## CH₂CHO* dissociation to CH₂CO* + H* at the (111) surface of copper
RPBE//rev-vdW-DF2 results
activation barrier from the adsorbed reactant: 0.88 eV

## an O vacancy holding one H in amorphous In-Ga oxide (In:Ga = 2:1), charge -1, with H bonded to Ga at 1.57 Å, In at 2.28 Å, and 2.60 Å from the nearest O
r2SCAN results
remark: a learned potential made the glass; this method's wavenumbers just missed their lab check
highest harmonic wavenumber of H: 1896 cm-1
Bader charge of H: -0.46 e

## Si, substitutional Re (Re(Si)), q = -1, without phonon-carrier scattering
r2SCAN + T-matrix and Boltzmann transport results
remark: this method missed its lab check on dopants that give free carriers
threshold defect concentration (lowering the lattice thermal conductivity at 300 K by 10%): 1.7e+18 cm⁻³
threshold defect concentration (lowering the lattice thermal conductivity at 300 K by 50%): 4.2e+19 cm⁻³

## a Ge dangling bond (backed by three O) near the interface of GeO2 on Ge(001), 3.7 Å into the amorphous GeO2 from interface 2, total charge 0, reaction: Ge• + NH3 → Ge-NH2 + H
r2SCAN results
remark: one path at one site in one model; the bonds that change differ from those named; an end point may not be fully relaxed; the end is hardly a minimum; the products have a lower arrangement; not checked against measurements
energy of the final state relative to the neutral dangling bond alone and NH3 in the gas: 1.18 eV

## reaction SiN(C(CH3)(NCH(CH3)2))(CH(CH3)2)* → iPr-amd* + Si* on Ni/Si-terminated NiSi(111), iPr-amd: N,N'-diisopropylacetamidinate
harmonic transition-state theory on rev-vdW-DF2 results
remark: this method missed its lab check on barriers; the barrier may be too low, as DFT didn't follow the whole path
log10 of the forward rate constant in s⁻¹ (200 °C): 4.0
log10 of the forward rate constant in s⁻¹ (300 °C): 5.5
log10 of the forward rate constant in s⁻¹ (400 °C): 6.6
log10 of the backward rate constant in s⁻¹ (300 °C, per site at unit coverages): 3.2

## amorphous Si₃N₄ slab bearing 4.3 NH₂ and 4.3 NH per square nanometer of surface, etch step (*N)2(*NH)Si(NH2) + HF(g) → (*N)2SiF(NH2)···*NH2 (HF adding across the Si-N back bond (to *NH)), at the Si that starts bonded to N at 1.71, N at 1.71, N at 1.81 and N at 1.85 Å, 1.16 nm² cell
HSE06-D3(BJ)//r2SCAN+rVV10 results
remark: r2SCAN+rVV10 missed its lab check on barriers; a lower path may exist; its edge-sharing tetrahedra may be unusually reactive; one patch of a glass that a learned potential made; one site of one small amorphous model; other bonds change too; the surface is metastable, as it has a lower form
reverse barrier: 3.51 eV

## pristine Ru(0001), S atom (in OS; bonded to O, and to 2 Ru of the surface) of reacted SOCl2 (split into OS (on Ru) and 2 × Cl (on Ru)), areal coverage of 0.99 per square nanometer
PBEsol ΔSCF on r2SCAN+rVV10 geometries results
remark: other products may be lower
core-level S 2p3/2 binding energy (from the Fermi level, calibrated to one measured line): 162.91 eV

## reaction MoCl₅(OH)(g) → MoCl₄(OH)(g) + Cl(g)
B2GP-PLYP-D3(BJ)//ωB97X-D3(BJ) results
remark: not checked against measurements
bond dissociation energy at 0 K: 1.57 eV